First-principles data

formula, space group, theory, result
Ba3V2O8, R-3m, "r2SCAN, of the electrons alone, at long wavelengths", birefringence magnitude 0.011; refractive index n 1.918
La-Bi compound La4Bi3, I-43d, r2SCAN+rVV10, calculated density 8.18 g/cc; formation energy with respect to competing phases 18 meV atom⁻¹; E_coh 4.62 eV atom⁻¹; total density of states (TDOS) at E_F 0.67 per eV per atom
ordered Sn0.5Si0.5Te, Pm, r2SCAN+rVV10, ΔH_f 0.0 eV atom⁻¹
vanadium molybdenum oxide VMo2O6, P42/mnm, r2SCAN+U, mean atomic volume 11 Å^3/atom
hafnium zirconium carbide HfZr2C2, C2/c, r2SCAN, bulk modulus B 170 GPa
CaAs2O6, P63/mcm, r2SCAN, mean atomic volume 12 Å^3/atom
Ga2Ge2O7, C2/c, HSE06, optical dielectric constant 3.12; lowest optical phonon frequency ω_opt(Γ) 93 cm⁻¹; maximum zone-center phonon frequency with LO-TO splitting 989 cm⁻¹
Ta-Co-Ni compound TaCoNi2, Pmmn, r2SCAN, net spin moment 0.0 Bohr magnetons per atom